formula; symmetry; case; measured; theory; remark; specific surface energy [J m⁻²]
Mg3Y3PdCu2; P-62m; (10-10) facet, d_slab = 12.8 Å; -; DFT-r2SCAN; -; 1.23
Mg4AgCu; I422; (100) surface, 9.7 Å film; -; PET-OMat-S (machine-learned potential); -; 0.90
ordered Mg0.5Zn0.5La; Fm-3m; (110) facet, d_slab = 10.7 Å; -; PET-MAD-S 1.6 (machine-learned potential); -; 0.77
MoPt2; Immm; (110) facet, d_slab = 13.5 Å; -; DFT-PBEsol; -; 2.30
ZrPdIn2; Cmcm; (110) facet, d_slab = 8.1 Å; -; DFT (LDA); doubtful: it includes the strain energy of another functional's geometry; 1.66
TiCoAs; Pnma; (010) facet, d_slab = 3.7 Å; -; DFT-r2SCAN; -; 1.92
Ti2TaIr; P4/mmm; (110) facet, d_slab = 8.7 Å; -; DFT-PBEsol; -; 2.35
HfCo2P2; P-3m1; (11-20) surface, 12.7 Å film; -; DFT-r2SCAN; -; 2.07
Ni5Si2; Cccm; (010) facet, d_slab = 11.0 Å; -; DFT (LDA); doubtful: it includes the strain energy of another functional's geometry; 2.66
Sc2ZrNiAu2Al3; Amm2; (010) facet, d_slab = 18.7 Å; -; MS1; doubtful: it includes the strain energy of another functional's geometry; 1.73
Pd3PtGe2; C2/c; (001) facet, d_slab = 5.7 Å; -; BLYP; doubtful: it includes the strain energy of another functional's geometry; 0.78
Ba4SbTe2Br; I4/mmm; (100) facet, d_slab = 3.4 Å; -; MACE-MPA-0 (machine-learned potential); -; 0.31
TiIrZnGa; F-43m; (110) facet, d_slab = 12.9 Å; -; WC; doubtful: it includes the strain energy of another functional's geometry; 1.69
K2PdS2; Cmc21; (010) surface, 22.9 Å film; -; r²SCAN+SOC; doubtful: it includes the strain energy of another functional's geometry; 0.59
orthorhombic CaZrO3; Pnma; (001) facet, d_slab = 8.3 Å; -; DFT-PBEsol; -; 1.26
CaF2-type UN2; -; (111) facet, d_slab = 15.1 Å; -; DFT-PBEsol; -; 1.21
Zr2Ni2Sn; P42/mnm; (100) facet, d_slab = 10.5 Å; -; PET-OMat-S (machine-learned potential); -; 1.65
RhAsTe; Pca21; (010) facet, d_slab = 12.3 Å; -; BEEF-vdW; doubtful: it includes the strain energy of another functional's geometry; 0.68
V; Pm-3n; (001) surface, 6.5 Å film; V (bcc, Im-3m): mean surface energy = 2.5 J/m²; DFT-HSE06; doubtful: it includes the strain energy of another functional's geometry; 2.96
Ag2ZnIn; I4/mmm; (100) facet, d_slab = 6.2 Å; -; r²SCAN+SOC; doubtful: it includes the strain energy of another functional's geometry; 0.86
SrAu2Sn2; P4/nmm; (100) surface, 9.3 Å film; -; DFT-r2SCAN; -; 0.66
ScPdAuAg; I-4m2; (100) facet, d_slab = 4.0 Å; -; PET-MAD-S 1.6 (machine-learned potential); -; 1.34
Bi2S3; R-3c; (0001) surface, 6.2 Å film; -; DFT (LDA); -; 0.46
Pb4SnS5; C2/m; (110) facet, d_slab = 7.8 Å; -; HISS+SOC; doubtful: it includes the strain energy of another functional's geometry; 0.24
TiAu2Zn2; Cmcm; (001) facet, d_slab = 4.3 Å; -; DFT-PBEsol; -; 1.23
Bi2AsS2; C2/m; (010) facet, d_slab = 8.1 Å; -; HISS; doubtful: it includes the strain energy of another functional's geometry; 0.59
SrCa2Au; P4mm; (110) facet, d_slab = 8.0 Å; -; DFT (LDA); doubtful: it includes the strain energy of another functional's geometry; 0.74
Y3Sc7; C2/m; (010) facet, d_slab = 4.7 Å; -; DFT-r2SCAN; -; 1.06
Ta3Al; Cmcm; (001) facet, d_slab = 9.3 Å; -; EAM (force field); -; 1.63
V8N; P42/mnm; (100) surface, 17.2 Å film; -; SevenNet-l3i5 (machine-learned potential); -; 2.51
CaRuNiSi2; I-4m2; (100) surface, 4.0 Å film; -; DFT-PBEsol; -; 1.85
MgSc3Ni2; P4/mmm; (110) facet, d_slab = 6.7 Å; -; DFT-HSE06; doubtful: it includes the strain energy of another functional's geometry; 1.21